DFT results

PBEsol run on Hg2SeTe (Pmc21), (110) surface, 7.8 Å film finished: computed Eg = 0.64 eV
r2SCAN run on Ga₃AsSb₂ (Cmc2₁, orthorhombic), Si_Ga defect (site 2 of 3), dopant: Si, 4.17% finished: computed energy gap between occupied and unoccupied states = 0.000 eV
HSE06@PBE run on phenacite-type germanium(IV) nitride(0001), 4.6 Å thin film finished: ionization potential (IP) = 6.91 eV
PBEsol run on Mg3Zn2CdS3Se3 (P31m) finished: electron effective mass m* = 0.15 m_0